Computed values

Q: What does r2SCAN meta-GGA give for Zn2GeSiSb3As (P1, no. 1)?
A: The enthalpy of formation is -0.08 eV/atom.

Q: What does vdW-DF give for Cd2Zn5Te7 (R3m, no. 160)?
A: The enthalpy of formation is -0.46 eV/atom.

Q: What does HSE06 hybrid DFT give for Sc6CuP2 (P-62m)?
A: The enthalpy of formation is -0.79 eV/atom.

Q: What does DFT-LDA give for ordered TaTe0.25Se1.75 (P3m1, no. 156) (remark: doubtful: it includes the strain energy of another functional's geometry)?
A: The enthalpy of formation is -0.71 eV/atom.

Q: What does DFT (PBEsol) give for InNiSn (P4/nmm)?
A: The enthalpy of formation is -0.15 eV/atom.

Q: What does PET-OMat-S (machine-learned potential) give for BeCu2 (I4/mmm, no. 139)?
A: The enthalpy of formation is -0.08 eV/atom.

Q: What does DFT-LDA give for KCdCl2Br (P4/mmm)?
A: The enthalpy of formation is -1.53 eV/atom.

Q: What does LDA+SOC give for Sn3S2Se2Te2 (P3m1, no. 156) (remark: doubtful: it includes the strain energy of another functional's geometry)?
A: The enthalpy of formation is -0.27 eV/atom.

Q: What does r2SCAN+rVV10 give for ordered Sn2Se0.5S2.5 (Pm, no. 6)?
A: The enthalpy of formation is -0.50 eV/atom.

Task: estimate the r2SCAN meta-GGA result for LaPt4Zn (F-43m, no. 216).
Answer: enthalpy of formation -0.83 eV/atom

Q: What does revTPSS give for InGa2P3 (Pmm2) (remark: doubtful: it includes the strain energy of another functional's geometry)?
A: The enthalpy of formation is -0.28 eV/atom.

Task: estimate the DFT-LDA result for LaLu3Te4F4 (Imm2, no. 44) (remark: doubtful: it includes the strain energy of another functional's geometry).
Answer: enthalpy of formation -2.60 eV/atom

Q: What does PBEsol+D3(BJ) give for In3B2As5 (Imm2, no. 44) (remark: doubtful: it includes the strain energy of another functional's geometry)?
A: The enthalpy of formation is 0.12 eV/atom.

Q: What does DFT (PBEsol) give for Ba2SrCaS4 (P2/m, no. 10)?
A: The enthalpy of formation is -2.16 eV/atom.

Task: estimate the DFT (PBEsol) result for Zr3AlC (Pm-3m, no. 221).
Answer: enthalpy of formation -0.58 eV/atom

Q: What does DFT (PBEsol) give for NaRbTe (F-43m)?
A: The enthalpy of formation is -0.87 eV/atom.

Task: estimate the PET-OMat-S (machine-learned potential) result for ZrNiGeSi (Pmn21, no. 31).
Answer: enthalpy of formation -0.51 eV/atom

Q: What does r2SCAN+rVV10 give for LuIr4Au (F-43m)?
A: The enthalpy of formation is -0.23 eV/atom.

Task: estimate the vdW-DF2 result for Ag4Au2In (Cm).
Answer: enthalpy of formation -0.06 eV/atom

Q: What does r2SCAN meta-GGA give for In2AlAs2Sb (Imm2, no. 44)?
A: The enthalpy of formation is -0.36 eV/atom.

Q: What does MACE-MPA-0 (machine-learned potential) give for Ta2WC2Si (I4mm, no. 107)?
A: The enthalpy of formation is -0.17 eV/atom.

Task: estimate the RPA@r2SCAN result for NbW2C2N (Amm2) (remark: doubtful: it includes the strain energy of another functional's geometry).
Answer: enthalpy of formation -0.46 eV/atom

Q: What does HSE06 hybrid DFT give for Sc2TiZnN (P4/mmm, no. 123) (remark: doubtful: it includes the strain energy of another functional's geometry)?
A: The enthalpy of formation is -0.99 eV/atom.

Task: estimate the PBEsol+D3(BJ) result for K2LiF3 (C2/c).
Answer: enthalpy of formation -2.93 eV/atom